According to r2SCAN, Nb3Se4 (P63/m, #176) has a net magnetic moment μ of 0.0 μB/atom. According to r2SCAN, Li2CaHf2N4 (R-3m) has a net magnetic moment μ of 0.0 μB/atom. At the r2SCAN level, Co4Ge (P213, #198) shows a net magnetic moment μ of 1.4 μB/atom. According to r²SCAN+rVV10, Pb2MgSe3 (Pnma, #62) has a net magnetic moment μ of 0.0 μB/atom.